[PBEsol ΔSCF on r2SCAN geometries] HfZrO4 in Pc, Y on Zr's site next to interstitial H, polar orthorhombic phase, Hf and Zr in alternate (001) planes, charge -2, atom: Y with 7 O at 2.22 to 2.44 Å and 1 H at 2.39 Å, part of the defect (remark: such values missed their lab check, which had only other elements): Y 3d core-level binding energy shift relative to substitutional Y on the Hf site in charge state -1 = 0.11 eV
[r2SCAN ΔSCF] corundum (Al2O3), Y_Al–Cl_O center, charge +1, atom: Y with 9 O at 2.02 to 3.00 Å and 1 Cl at 2.54 Å, part of the defect (remark: such values missed their lab check, which had only other elements): Y 3d core-level binding energy shift relative to substitutional Y on the Al site in charge state 0 = 0.63 eV, initial-state Y 3d binding-energy shift with respect to the Y_Al defect with charge 0 = 0.79 eV, core-hole screening contribution to the Y 3d binding-energy shift with respect to substitutional Y_Al with charge 0 = -0.16 eV
[PBEsol ΔSCF on r2SCAN geometries] cubic Y2O3 in Ia-3, no. 206, Ca_Y center, charge -1, on the Y site with 6 O at 2.28 Å, atom: Y with 6 O at 2.22 to 2.36 Å, 3.5 Å from the defect (remark: such values missed their lab check, which had only other elements): Y 3d binding energy shift with respect to the corresponding site in the pristine bulk = -0.35 eV, Y 3d core-level binding energy shift relative to the average over Y sites in the perfect crystal = -0.37 eV
[r2SCAN ΔSCF] monoclinic ZrO2 in P21/c, Mg on Zr's site next to Y on Zr's site, charge -1, atom: Y with 7 O at 2.18 to 2.86 Å, part of the defect (remark: such values missed their lab check, which had only other elements): Y 3d core-level binding energy shift relative to substitutional Y on the Zr site in charge state -1 = 0.29 eV, initial-state Y 3d binding-energy shift with respect to the Y_Zr defect with charge -1 = 0.32 eV, core-hole screening contribution to the Y 3d binding-energy shift with respect to substitutional Y_Zr with charge -1 = -0.03 eV
[HSE06 ΔSCF on r2SCAN geometries] wurtzite AlN in P63mc, Li on Al's site next to Y on Al's site, charge -2, atom: Y with 5 N at 2.08 to 2.74 Å, part of the defect (remark: such values missed their lab check, which had only other elements): Y 3d core-level binding energy shift relative to substitutional Y on the Al site in charge state 0 = -1.30 eV